Calculated properties

1. amorphous InGaZnO₄ with a low mass density of 4.75 g cm⁻³, In atom (bonded to 5 O; to 6 O without the defect; 2.56 Å from the defect) at an O vacancy holding two H (charge +2; as one H on metal and a hydroxyl; the missing O was bonded to 2 In, 1 Ga and 1 Zn; nearest metals Ga at 1.9 Å, In at 2.2 Å, In at 2.6 Å, Zn at 2.6 Å and Zn at 3.5 Å): LAK on r²SCAN geometries (remark: such values missed their lab check, which had only other elements; a learned potential made the glass) ¹¹⁵In nuclear quadrupole coupling constant (C_Q) 249 MHz